Calculated properties

AlBa2N3Ni [Pca21]
functional: DFT (r2SCAN)
volume per atom: 17.8 Å³/atom

MgSc3Si [P4/nmm]
functional: DFT (r2SCAN)
volume per atom: 21.4 Å³/atom